Calculated properties

1. Be2CdZnTe3Se(010) (Cm), 8.2 Å thick film: HSE06@PBE electron affinity 3.02 eV
2. InGaAlAs3 (Imm2): PBE direction-averaged hole mass mh (harmonic mean) 0.099 m₀